Crystal; System; Method; Remark; Log10 of the net rate per site in s⁻¹, ignoring competing reactions (150 °C); Log10 of the net rate per site in s⁻¹, ignoring competing reactions (250 °C); Log10 of the net rate per site in s⁻¹, ignoring competing reactions (350 °C)
amorphous HfO2 with 6.7×10¹⁴ OH/cm²; "reaction [C5H7O2]* + Hf(MeCp)2Me2 → Me* + [C5H7O2]Hf(MeCp)2Me* (Hf(MeCp)2Me2 = dimethylbis(methylcyclopentadienyl)hafnium) at a full inhibitor layer of acetylacetone (enol) (bound by Hacac + OH* → C5H7O2* + H2O; 3.3 per nm²), in-plane cell area 1.19 nm², pressure of the gas 10 Pa"; transition-state theory on ωB97M-V//r2SCAN+rVV10; "not checked against measurements; from a constrained structure, not a true saddle; one patch of a glass that a learned potential made; the final products' energy is unknown; with estimated vibrations"; -28.0; -23.2; -20.0